Simulation summary

At the DFT (r2SCAN) level, PtInSi in #129 (+1.5% uniaxial strain along [110]) shows a volume of 18.7 Å³/atom.